[DFT-r2SCAN] CZr3 [R3]: formation energy = -0.53 eV per atom
[DFT-r2SCAN] Ti4Mn [R-3c]: largest atomic moment = 3.50 μB, magnetisation = 0.12 T, size of the spin polarisation at Fermi level = 11 %, lead of parallel spins over the best other order = 113 meV per magnetic atom